Computed values

Q: What does r2SCAN+rVV10 give for Sr$_{3}$Bi$_{2}$O [#63]?
A: The reflectance (450 nm) is 22 %, the reflectance (550 nm) is 39 %, the reflectance (633 nm) is 40 % and the reflectance (650 nm) is 40 %.

Q: What does r²SCAN give for YRh$_{6}$In$_{5}$ [#65]?
A: The interband ε2 (3 eV) is 12 and the interband ε2 (5 eV) is 8.8.

Q: What does r2SCAN+rVV10 give for BaAu$_{2}$SbAs [#11]?
A: The shear modulus is 29.1 GPa, the Young's modulus is 77.5 GPa, the Poisson ratio is 0.33, the density is 9.87 g/cm³, the hydrostatic bulk modulus is 77.6 GPa and the universal anisotropy index is 0.22.

Q: What does r2SCAN+rVV10 give for RbKMoS$_{4}$ [#11]?
A: The mean Bader basin volume (Rb) is 27.8 Å³, the mean Bader basin volume (K) is 20.7 Å³, the mean Bader basin volume (Mo) is 14.4 Å³ and the mean Bader basin volume (S) is 34.0 Å³.